[r²SCAN] Er1 Se1 Te1 Tl1 (space group R3m): density of states N(E) averaged over approximately E_F ± 0.2 eV = 0.207 states/eV per atom, mean Fermi velocity ⟨v_F⟩ = 0.974 10⁵ m/s, electron spin polarization in an energy window around E_F = -67.22 %, max. atomic spin moment m_s = 2.920 μ_B
[MACE-MPA-0 (machine-learned potential)] GaAl2Sb3 (gallium aluminum antimonide) (space group I-4m2), +0.5% uniaxial strain along [001] (remark: without LO-TO splitting): highest Γ-point phonon frequency = 292 cm^-1